First-principles data

We ran r2SCAN meta-GGA on a Ni atom occupying a Nb lattice site (NiNb) in B-niobium pentoxide in C2/c (remark: this charge state isn't settled) and found that its r_min(Ni–O), charge state q = +5 is 1.77 angstrom, its off-centre displacement of the Ni atom at charge +5 is 0.53 angstrom, its r_min(Ni–O), charge state q = +4 is 1.77 angstrom, its off-centre displacement of the Ni atom at charge +4 is 0.57 angstrom, its r_min(Ni–O), charge state q = +3 is 1.80 angstrom and its off-centre displacement of the Ni atom at charge +3 is 0.52 angstrom. When a Ni atom occupying a Ce lattice site (NiCe) in ceria (CeO2) in Fm-3m is calculated with HSE06 hybrid DFT (remark: this charge state isn't settled), the r_min(Ni–O), charge state q = +6 is 1.80 angstrom, the off-centre displacement of the Ni atom at charge +6 is 1.20 angstrom, the r_min(Ni–O), charge state q = +5 is 1.86 angstrom, the off-centre displacement of the Ni atom at charge +5 is 1.05 angstrom, the r_min(Ni–O), charge state q = +3 is 1.84 angstrom and the off-centre displacement of the Ni atom at charge +3 is 1.11 angstrom. When a Ni atom occupying a Ti lattice site (NiTi) in tetragonal perovskite lead titanate is calculated with DD-RSH-CAM (remark: this charge state isn't settled), the r_min(Ni–O), charge state q = -2 is 1.99 angstrom, the off-centre displacement of the Ni atom at charge -2 is 0.04 angstrom, the r_min(Ni–O), charge state q = -3 is 2.00 angstrom and the off-centre displacement of the Ni atom at charge -3 is 0.06 angstrom.